At the r2SCAN+D3(BJ) level, CaLi₄P₂ (Cmmm) shows a lattice constant a of 4.016 Å, a lattice constant c of 4.026 Å, a density of 1.778 g/cm³ and a mean distance to the nearest neighbour of 2.490 Å.